| crystal | space group | system | theory | remark | result | lab value |
|---|---|---|---|---|---|---|
| In2AlAs2Sb | P3m1, No. 156 | - | DFT-PBE | - | incompressibility 47 GPa | - |
| alpha-Si3N4 | - | +2.4% biaxial strain in the (11-20) plane | GFN1-xTB (tight binding) | - | average electron effective mass 0.91 mₑ | Si3N4 (amorphous): electron mass = 0.5 m_e (film, approximate value) |
| Ni4GeSi3 | Pm | -1.6% biaxial strain in the (001) plane | DFT-PBE | - | unit-cell parameter a 5.166 Å; b lattice parameter 3.321 Å; c lattice constant 5.791 Å; theoretical density 6.547 g cm⁻³; average distance from each atom to its closest neighbor 2.293 Å; min. Si–1NN distance 2.272 Å | - |
| Mo3SnS8 | P-6m2, No. 187 | +1% biaxial strain in the (0001) plane, other dimensions held | rev-vdW-DF2 | - | computed E_g 0.00 eV | - |
| Fe3Pt2Ni5 | C2/m, No. 12 | - | DFT (LDA) | - | net magnetization 1.19 μB per atom | - |
| InAl3O6 | R-3, No. 148 | R3 order with 12% unlike pairs | MACE-MPA-0 (machine-learned potential) | - | volume 9.8 Å³/atom | - |
| Pb2SSe | R-3m, No. 166 | +0.5% biaxial strain in the (0001) plane | PET-MAD-S 1.6 (machine-learned potential) | without LO-TO splitting | highest optical phonon frequency at Γ 188 1/cm | - |
| BaMgSe2 | R-3m | at 6 GPa | DFT-PBEsol | - | volume 24.7 Å³/atom | - |
| LaSi2TaO8 | I-4, No. 82 | - | LAK | - | computed E_g 3.64 eV | - |
| InSc3Al2N6 | P3m1, No. 156 | on the lattice of InGa3Al2N6 | BLYP | - | computed E_g 1.80 eV | - |
| CrAlB3 | Cm, No. 8 | -1% biaxial strain in the (001) plane | MACE-MPA-0 (machine-learned potential) | - | energy relative to the unstrained structure 2.731 meV per atom; average in-plane stress (tensile positive) -4.971 GPa | - |
| Hf3W3Zr2C4 | P3m1 | +2.4% biaxial strain in the (0001) plane | DFT-PBEsol | - | ε_⊥ (normal to the (0001) plane) -1.539 % | - |